{"formula": "HfZrW2Ge2", "sg": "#107", "xc": "PBEsol", "calculated band gap [eV]": 0.00}
{"formula": "CaOCl", "sg": "#12", "xc": "r2SCAN", "lowest optical phonon at the zone centre (negative if imaginary) [cm⁻¹]": 83.34, "mean lattice thermal conductivity at 300 K [W/(m K)]": 3.836, "mean lattice thermal conductivity at 300 K with a single isotope of each element [W/(m K)]": 3.869}
{"formula": "CdZnSnSe4", "sg": "#82", "case": "(001) biaxial strain, ε = -1%", "xc": "PBEsol+D3(BJ)", "energy relative to the unstrained cell [meV/atom]": 0.809, "mean in-plane stress, positive in tension [GPa]": -0.511}
{"formula": "CdZn4STe4", "sg": "I-4", "xc": "Stillinger-Weber (force field)", "lowest optical phonon at the zone centre (negative if imaginary) [cm⁻¹]": 83.84}